With HSE06, we obtain for a substitutional vanadium impurity at the titanium site in hexagonal TiTaAlC (space group #187) (1 out of 8) a substitution energy of 0.76 eV.
With LDA, we obtain for a substitutional gallium impurity at the silicon site (next to 2 Nb, 9 Si and 3 Ta) in orthorhombic TaNb<sub>2</sub>Si<sub>6</sub> (space group #21) (1 out of 24) a density of states within about 0.4 eV of the Fermi level of 0.313 states/eV per atom.